{"compound": "YIn", "space_group": "Cmcm", "method": "PET-OMat-S (machine-learned potential)", "remark": "without LO-TO splitting", "top optical phonon [cm-1]": 166}
{"compound": "Ag2HgSiS3Se", "space_group": "Cm", "method": "SOGGA", "remark": "without LO-TO splitting", "top optical phonon [cm-1]": 504}
{"compound": "Ga2O3", "space_group": "R3m", "method": "evGW0@PBEsol", "theoretical band gap [eV]": 3.71, "measured": "Ga2O3 (C2/m): band gap 4.9 eV (direct)"}
{"compound": "Zr2TaNbGe2", "space_group": "P-4m2", "method": "optB86b-vdW", "volume [Å³/atom]": 18.7}